Simulation summary

formula & space group & case & method & remark & result \\
\hline
amorphous InGaZnO$_{4}$ quenched at 270 K/ps & - & O atom (bonded to 1 In, 1 Ga and 2 Zn at 1.89 to 2.22 Å), defect-free, quenched sample 6 & r2SCAN with semicore states & such values missed their lab check; a learned potential made the glass & ¹⁷O quadrupolar coupling constant C_Q 3.04 MHz \\
2H-WSe2 & P63/mmc & Ti on W's site & DD-RSH-CAM & this method missed its lab check on levels & zero-phonon line for hole capture in charge state -2 0.81 eV; relaxation energy for hole capture in charge state -2 0.02 eV; free-to-bound emission peak (radiative hole capture, initial q = -2) 0.80 eV; emission bandwidth at 300 K for hole capture by a center of charge -2 0.07 eV \\
amorphous phase of In-Ga-Zn-O with 2:1:3 cation stoichiometry & - & In atom (bonded to 6 O at 2.03 to 2.39 Å), defect-free, quenched sample 2 & LAK on r2SCAN geometries & such values missed their lab check, which had only other elements; a learned potential made the glass; the sign means little, as η is near 1 & ¹¹⁵In nuclear quadrupole coupling constant (C_Q) 206 MHz \\
hydroxylated monoclinic HfO2(-111), with 2.3 terminal OH and 2.3 bridging OH per nm² & - & reaction O-H* + RuCp2 → O-Ru(C5H5)* + CpH (first ligand exchange), 1.31 nm² cell & r2SCAN+rVV10 & this method missed its lab check on barriers; the reference surface relaxed to a lower form & forward reaction barrier from the adsorbed state 1.91 eV; ΔE$_{TS}$ with reactants at infinite separation as reference 1.11 eV; reverse barrier from the adsorbed products 0.56 eV; overall reaction barrier, maximum energy rise from any state to a subsequent state, including product desorption 2.96 eV \\
scandium trialuminide & Pm$\bar{3}$m, no. 221 & Sc self-interstitial, in an open site, not as a dumbbell, lowest such form found & PBEsol + dilute-defect thermodynamics with r2SCAN vibrations & not checked against measurements & log₁₀ of the thermal-equilibrium defect concentration per lattice site at 400 °C at exact stoichiometry -30.3; log10 of the equilibrium defect concentration per lattice site at 400 °C with 0.2 at.% excess Al -37.2; log10 of the equilibrium defect concentration per lattice site at 400 °C with 0.2 at.% excess Sc -24.0 \\
reaction Co(EtCp)2* → Co(EtCp)* + (EtCp)* on Si-terminated CoSi2(111) & - & - & harmonic transition-state theory on RPBE//rev-vdW-DF2 & the saddle is mainly another motion than the bond's breaking & log10(k$_{f}$/s⁻¹) at 200 °C -8.9; log10(k$_{f}$/s⁻¹) at 300 °C -4.9; log10(k$_{f}$/s⁻¹) at 400 °C -2.1; log10(k$_{rev}$/s⁻¹) at 300 °C, per site at unit coverages -10.7; log10 of the reactive sticking coefficient at 300 °C -20.3 \\
wurtzite AlN with 16.7% Dy on the cation sublattice & - & stress-free, one quasi-random Al40Dy8N48 cell, uniform polarization reversal through the layered hexagonal structure & HSE06 on r2SCAN+rVV10 geometries & 4f levels left out & calculated E$_{g}$ (at the transition state) 3.14 eV \\
wurtzite GaN & P63mc & vacancy of Ga next to a vacancy of N, charge +2, spin 1, about Cs symmetry, nucleus: N with 3 Ga at 1.87 to 1.89 Å, 3.39 Å from the atom with the most spin & DFT-HSE06 & - & N$_{p}$↑ − N$_{p}$↓ in the atom's PAW sphere 0.103 electrons \\
beta-Si3N4 & P63/m & Sb on N's site, on the N site with 3 Si neighbours at a mean 1.74 Å, net spin 0 μB at charge -2 and 1 μB at charge -3 & DD-r2SCAN & it has rearranged away from the named sites; one charge is never the lowest (negative U); such values missed their lab check & E$_{rel}$ (q = -2, from the q = -3 geometry) 1.24 eV; Huang–Rhys factor in charge state -2, starting from the geometry of charge state -3 44; effective phonon frequency ħΩ for charge state -2 in the -2/-3 configuration coordinate diagram 25 meV; E$_{rel}$ (q = -3, from the q = -2 geometry) 0.92 eV; Huang–Rhys factor in charge state -3, starting from the geometry of charge state -2 31; effective phonon frequency ħΩ for charge state -3 in the -2/-3 configuration coordinate diagram 24 meV \\
clean Cu(111) & - & surface Cu atom (bonded to 9 Cu, and to Ru of the adsorbate; level with the adsorbate-free surface's top heavy atom) beside the adsorbed product of the step RuO4 → RuO3* + O*, coverage 1.14 per nm² & r2SCAN+rVV10 & the product may have lower forms & minimum Cu–Cu bond length 2.42 Å; longest Cu-Cu bond distance 2.65 Å; bond length between surface Cu and adsorbate Ru 2.50 Å \\
an isolated pair of neutral He and Zn atoms & - & lowest electronic state found, spin-unrestricted & scalar-relativistic Hartree-Fock & unlike r2SCAN's & excess of α over β electrons at an interatomic distance of 0.6 Å 2; excess of α over β electrons at an interatomic distance of 0.7 Å 2 \\
Al$_{7}$ScN$_{8}$ & Cm, no. 8 & interstitial Cl atom, an ordered alloy, in the growth that favours it most, with chemical potentials relative to the elements of -2.15 eV for Cl & r2SCAN with HSE06 band edges & a lower state may be missing; not converged with the cell's size; the host itself is unstable; the chemical potentials are unsure; an unsure finite-size correction; the guest may have taken a host atom's site; not checked against measurements & energy of formation for net charge +3 with the electron chemical potential at the VBM 2.53 eV \\